Computed values

[HSE06 with spin-orbit coupling where it matters, over all directions] orthorhombic Pt₃CaO₆ in #65: CBM effective mass = 2.38 mₑ
[HSE06 with spin-orbit coupling where it matters, over all directions] double perovskite CaSr₂TeO₆: CBM effective mass = 0.49 mₑ
[HSE06 with spin-orbit coupling where it matters, over all directions] orthorhombic In₂Ca₂O₅ in #46: CBM effective mass = 0.37 mₑ
[HSE06 with spin-orbit coupling where it matters, over all directions] Sr3Ga4O9 in P-1: CBM effective mass = 0.39 mₑ